Task: estimate the PET-OMat-S (machine-learned potential) result for Zn$_{3}$STe$_{2}$ (No. 156).
Answer: mean atomic volume 26.4 Å³/atom

Q: What does HSE06@PBE give for SiGe5 (I-4m2)?
A: The calculated smallest valence-to-conduction band gap at the same k-point is 1.001 eV.

Q: What does PET-OMat-S (machine-learned potential) give for Hf2Nb4B3C2 (C2)?
A: The B$_{0}$ is 198 GPa.

Q: What does PBE+D3(BJ) give for Sn$_{3}$S$_{4}$Se$_{2}$ (No. 164)?
A: The calculated maximum gap around the Fermi energy is 0.775 eV and the calculated E$_{LUMO}$ − E$_{HOMO}$ is 0.775 eV.

Task: estimate the r2SCAN result for a neutral N vacancy (site 2 of 3) in GaAl$_{2}$N$_{3}$ (No. 36) (supercell of 48 atoms).
Answer: net spin magnetic moment per cell 1 μB and maximum atom-resolved spin moment 0.069 μB

Task: estimate the PBEsol result for the (010) face of TiGeO$_{4}$ (No. 65) (13.0 Å thick film) (remark: doubtful: it includes the strain energy of another functional's geometry).
Answer: surface energy σ 1.02 J m-2

Task: estimate the r2SCAN result for Cd substituting for Li in LiCaIrH6 (F-43m) (1 in 4) (remark: doubtful: the moment doesn't fit the electron count, so bands are partly filled on this k-mesh).
Answer: calculated maximum gap around the Fermi energy 3.523 eV and calculated E$_{LUMO}$ − E$_{HOMO}$ 0.000 eV

Task: estimate the r²SCAN+rVV10 result for the (110) face of thortveitite-type Y$_{2}$Si$_{2}$O$_{7}$ (16.1 Å thick film).
Answer: surface energy σ 1.28 J m-2